Computed values

formula & symmetry & functional & atomic volume [Å3/atom] \\
\hline
TiP3N6 & #190 & r2SCAN+rVV10 & 12 \\